Crystal & Symmetry & Theory & Formation enthalpy [eV per atom] \\
\hline
TiMo$_{3}$Sb$_{4}$O$_{4}$F$_{36}$ & P1 & r²SCAN+rVV10 & -2.5 \\
Cd$_{3}$Ga$_{2}$Te$_{6}$ & C2 & r²SCAN & -0.5 \\